First-principles data

crystal, space group, system, functional, remark, result
O-site N near the a-SiO₂/a-InGaZnO₄ interface, -, "6.5 Å into the amorphous InGaZnO4 from interface 1, at a site bonded to 1 Ga + 1 In + 1 Zn", TASK, one site in one model; shallow levels aren't counted; includes a wider rearrangement of the stack; a lower state of another sort isn't counted; a more oxidized form may be more stable, thermodynamically stable charge state with EF at the valence band maximum of amorphous InGaZnO₄ 5 e; charge state of lowest formation energy at the conduction band minimum of amorphous InGaZnO₄ -1 e
hydroxylated α-Al₂O₃(0001) surface with 15.3 bridging OH groups per nm², -, "band of the rock of CH3 bonded to C (mixed with the twist of CH2 bonded to C and Zn; wag of CH2 bonded to C and Zn; the lower in wavenumber of 2 such; 2 modes per cell) at the reacting site after the step O-SiMe3* + ZnEt2 → O-ZnEt* + SiMe3Et (earlier: SiMe3(NMe2) binds at O-H and loses NMe2 as HNMe2), 1.4 nm² cell", GGA-PBEsol, such values missed their lab check in r2SCAN+rVV10; another conformer than in r2SCAN+rVV10; the product may have lower forms, intensity-weighted average harmonic wavenumber 905 cm-1
interstitial hydrogen close to the interface of o-HfO₂(100) with amorphous Al₂O₃, -, "3.5 Å into the amorphous Al2O3 from interface 1, bonded to 1 O at charge +1, bonded to 2 Al at charge -1", HSE06, one site in one model; shallow levels aren't counted; its depth differs with its charge, q_stable at EF = E_VBM of orthorhombic HfO₂ 1 e; stable charge q for EF at the CBM of orthorhombic HfO₂ -1 e
vapor-phase conversion of BCl(CH₂CH₃)₂ and Zn(C₂H₅)₂ into B(CH₂CH₃)₃ and Zn(C₂H₅)Cl by exchange of ligands, -, -, PW6B95-D3(BJ)//ωB97X-D3(BJ), not checked against measurements, enthalpy barrier at 298 K with respect to the free reactants on the singlet potential energy surface 1.8 kJ mol⁻¹
the reaction MoCp2Cl2* + Al* → MoCp2Cl* + AlCl* on Mo(110) precovered with 14.3 Al per nm², -, 1.75 nm² cell, RPBE//rev-vdW-DF2, "the barrier may be too high, as the path starts above the reactants' lowest state; a lower path, on which other bonds change too, may exist; it binds differently on the clean surface; the clean surface's cell may differ in width", "ΔEa,app (covered − clean), with gas-phase reference states 1.76 eV"
1T-HfS₂, -, "Pd interstitial defect (Pdᵢ), with the pure elements as reservoirs", r2SCAN+rVV10 with HSE06 band edges, a lower state may be missing; not checked against measurements, formation energy with the Fermi level at midgap 0.20 eV; stable charge state q at midgap EF 0.00 e
m-HfO₂, -, "Ti incorporated on the Hf sublattice complexed with Sc incorporated on the Hf sublattice (Ti_Hf–Sc_Hf), charge 0, spin 1/2, about C1 symmetry", DD-PBE0 on HSE06 geometries, "a lower, rearranged state exists", total spin population on the Hf atoms -0.03 electrons; total spin population on the O atoms 1.04 electrons; total spin population on the Sc atoms -0.01 electrons; total spin population on the Ti atoms 0.00 electrons
interstitial O near the a-Al₂O₃/a-In₃GaZn₂O₈ interface, -, "6.2 Å into the amorphous In3GaZn2O8 from interface 2, bonded to 1 In + 2 O at charge +2, bonded to 2 In + 1 Zn at charge -2", HSE06, one site in one model; the glass itself may hold the carrier; the defect moves or rebonds away from this site; not converged with the cell's size; its depth differs with its charge; this method missed its lab check, 0/-2 trap level above the valence band edge of amorphous In₃GaZn₂O₈ 1.70 eV; energy from the 0/-2 transition level up to the amorphous In₃GaZn₂O₈ CBM 0.56 eV; 0/-2 trap level above the valence band edge of amorphous Al₂O₃ 2.17 eV; energy from the 0/-2 transition level up to the amorphous Al₂O₃ CBM 3.27 eV
Si dangling bond (backed by two Si and one Ge) with added F near the interface of SiO2 on Si0.5Ge0.5(001) strained to Si, -, 0.8 Å into the Si0.5Ge0.5 from interface 2, r²SCAN, "one site in one model; the site was built around H, so may be tight; a lower structure may be missing; not checked against measurements", "defect passivation energy with a reservoir of F₂ molecules and a mid-gap Fermi level in Si₀.₅Ge₀.₅ (negative for an exothermic reaction) -4.81 eV; passivation reaction energy (negative if exothermic) from HF, releasing 1/2 H₂, Fermi level at mid-gap of Si₀.₅Ge₀.₅ -1.99 eV"
reaction Ni(CH2CHCH2)(Cp)* → Ni(Cp)* + CH2CHCH2* on Ni/Si-terminated NiSi(111) precovered with 5.2 Cl per nm², -, 1.16 nm² cell, harmonic transition-state theory on r2SCAN+rVV10//rev-vdW-DF2, "the same calculation in rev-vdW-DF2 missed its lab check on clean surfaces' barriers; the layer rearranges into a higher form than its reference, and a lower one may exist; the search may have missed a lower arrangement of the layer; may be too fast, as any rise to the separated fragments isn't counted", "log10(kf/s⁻¹) at 200 °C 1.1; log10(kf/s⁻¹) at 300 °C 3.0; log10(kf/s⁻¹) at 400 °C 4.2; log10 of the reactive sticking probability at 300 °C, assuming no blocking by the layer -8.0"
Ti, P6₃/mmc, "vacancy-mediated migration of Os, on Ti's site, paired with a vacancy of Ti", r²SCAN, -, m_Os at the TS 0 Bohr magnetons; saddle-point relaxation volume -14.1 Å^3; shortest Os–Ti separation in the transition-state geometry 2.34 angstrom
interstitially incorporated H close to where an amorphous HfO₂ film meets a single layer of MoS₂, -, "0.4 Å into the monolayer MoS2 from interface 2, bonded to 1 O at charge +1, bonded to 1 Hf at charge -1", TASK, one site in one model; one charge is only metastable; the same calculation in HSE06 missed its lab check, CTL (+1/0) referenced to the VBM of single-layer MoS₂ 4.02 eV; CTL (+1/-1) referenced to the VBM of single-layer MoS₂ 2.81 eV